Simulation summary

Mn<sub>3</sub>Pt (1 1 1) [Pm-3m, #221], slab thickness = 6.2 Å
functional: r2SCAN meta-GGA
remark: doubtful: it includes the strain energy of another functional's geometry
surface energy: 1.36 J/m2

YSc<sub>2</sub>In<sub>3</sub>N<sub>6</sub> [P4/mmm, #123], Sr<sub>Y</sub>, 1 of 4 replaced
functional: r2SCAN meta-GGA
lattice parameter along the a axis: 3.316 Å
unit-cell parameter c: 13.89 Å
⟨d⟩ from the doped site to its 6 NNs: 2.437 Å
change in average atomic volume: 1.032 %

Ca5Zn4Ge [P4/mmm], (110) surface, 10.1 Å film
functional: BEEF-vdW
calculated electronic band gap: 0.00 eV

Ti<sub>3</sub>GeO<sub>8</sub> [P2, #3]
functional: HSEsol
calculated widest band gap in the vicinity of the Fermi level: 3.710 eV
calculated energy separation between the highest filled and lowest empty states: 3.710 eV

CuCdAlS<sub>3</sub> (0 1 0) [Cm, #8], slab thickness = 7.6 Å
functional: HSE06 hybrid DFT
calculated smallest direct gap: 2.730 eV

gupeiite (Fe<sub>3</sub>Si), Pb<sub>Fe</sub> (next to 4 Fe and 4 Si), 1 of 24 replaced
functional: MACE-MPA-0 (machine-learned potential)
substitution energy: 4.29 eV

MgHg<sub>4</sub>Te<sub>5</sub> (0 1 0) [R3m, #160], slab thickness = 6.9 Å
functional: HISS
remark: doubtful: the cell's symmetry or starting geometry may have kept it from a lower structure
IP: 5.66 eV

YRh<sub>2</sub>Ga<sub>2</sub> (1 0 0) [P4/nmm, #129], slab thickness = 8.4 Å
functional: DFT-LDA
remark: doubtful: it includes the strain energy of another functional's geometry
surface energy: 1.68 J/m2

K<sub>2</sub>CuSb [Cmcm, #63]
functional: SevenNet-l3i5 (machine-learned potential)
formation enthalpy: -0.34 eV per atom

HfTiFe<sub>2</sub>Ir<sub>2</sub>Ga<sub>2</sub> [P-4m2, #115]
functional: AM05
DOS near E<sub>F</sub> (about ±0.4 eV): 0.360 states/eV per atom

zinc-blende InN
functional: r2SCAN meta-GGA
calculated energy separation between the highest filled and lowest empty states: 0.000 eV

MgZr<sub>2</sub>In [P4/mmm, #123], Ga<sub>In</sub>, 1 of 8 replaced
functional: MACE-MPA-0 (machine-learned potential)
substitution energy: -0.24 eV